* In2CuMg3Gd3 [P-62m, hexagonal]: DFT-r2SCAN Gd 5d orbital occupancy per atom 2.3, normalized first moment of the occupied Gd 5d projected density of states about EF -1.42 eV, Gd 4f orbital occupancy per atom 7.0, normalized first moment of the occupied Gd 4f projected density of states about EF -5.52 eV, Cu 3d orbital occupancy per atom 9.8, normalized first moment of the occupied Cu 3d projected density of states about EF -2.90 eV